First-principles data

According to PBEsol on r2SCAN+rVV10 geometries, the RP-type layered perovskite Ba5Zr4O13 (stress-free, space group Ccce, the ideal Ruddlesden-Popper cell's axes a ≤ b) (remark: not checked against measurements; its symmetry isn't settled) has a mean Born dynamical charge of oxygen in the a direction of -2.88 e, an average Z*bb(O) of -2.88 e and a Born effective charge along c averaged over all O ions of -2.88 e.